MACE-MPA-0 (machine-learned potential) predicts that a neutral vacancy on the C sublattice (V$_{C}$) in PbZr$_{2}$C in P6$_{3}$/mmc (vs. pure elements, 32 atoms/cell) has a defect formation enthalpy ΔH$_{f}$ of 2.9 eV. r²SCAN gives Bi$_{2}$Au$_{3}$K$_{2}$Fr in R-3m an E$_{form}$ of -0.5 eV/atom. rev-vdW-DF2 gives a neutral N interstitial defect (N$_{i}$) in Y$_{8}$Ge$_{3}$SbTe$_{4}$ in R-3m (vs. pure elements, 32 atoms/cell) (remark: doubtful: it includes the strain energy of another functional's geometry) a defect formation enthalpy ΔH$_{f}$ of -0.6 eV. PBEsol gives a film, in (100) orientation, of Al$_{8}$Mo$_{2}$Nb (~14 Å thick, indexed on the ordered crystal's axes) a calculated E$_{gap}$ of 0.0 eV.